Computed values

Q: What does DFT (PBEsol) give for ScBiO2S (space group No. 63)?
A: The average distance between Sc and its 4 nearest neighbours is 2.056 angstrom.

Task: estimate the DFT (PBEsol) result for ordered Sc0.125In0.375Ga0.5N (space group No. 1).
Answer: average distance between Sc and its 4 nearest neighbours 2.076 angstrom